1. clean TiN(100) vs. amorphous Si3N4 (4.3 NH2/nm², 4.3 NH/nm²), initial uptake of (2,4-dimethylpentadienyl)(ethylcyclopentadienyl)ruthenium after the inhibitor bis(dimethylamino)dimethylsilane (100 Pa; a full layer wherever it stays), 10 Pa precursor partial pressure: transition-state theory on optB88-vdW//r²SCAN+rVV10 (no better than guessing on published processes) (remark: r2SCAN+rVV10 missed its lab check on sticking probabilities; first steps on ideal surfaces, not a film's selectivity; one patch of a glass that a learned potential made; the limits are for a further step that takes 1 s or no time; the slab has a lower form; this approach missed its lab check on selectivity; uptake on Si3N4 may be too low; uptake on TiN(100) may be too low) lower limit of log10 of the uptake rate on TiN(100) over that on Si3N4 (350 °C) 1.1, upper limit of log10 of the uptake rate on TiN(100) over that on Si3N4 (350 °C) 4.6